Simulation summary

Q: What does a learned potential, harmonic, on a structure that the potential relaxed and DFT didn't give for Rb₆PdGe₄Cl₂₄ [C2/m, no. 12]?
A: The lowest Γ-point optical phonon frequency from a machine-learned potential (negative if imaginary) is -4 cm^-1, the MLIP highest zone-center phonon frequency without the non-analytical correction is 476 cm^-1, the phonon ω_min over cell-doubling q (ML potential, < 0 if imaginary) is -2 cm^-1 and the maximum phonon frequency (machine-learning potential) is 485 cm^-1.

Q: What does a learned potential, harmonic, on a structure that the potential relaxed and DFT didn't give for Sc₂InP [P6₃/mmc, no. 194] (at: M)?
A: The lowest Γ-point optical phonon frequency from a machine-learned potential (negative if imaginary) is 65 cm^-1, the MLIP highest zone-center phonon frequency without the non-analytical correction is 369 cm^-1, the phonon ω_min over cell-doubling q (ML potential, < 0 if imaginary) is 20 cm^-1, the wavenumber of the largest imaginary mode from a machine-learned force field (written as negative, 0 if absent) is 0 cm^-1, the maximum phonon frequency (machine-learning potential) is 378 cm^-1 and the mean phonon frequency ⟨ω⟩ (MLIP) is 200 cm^-1.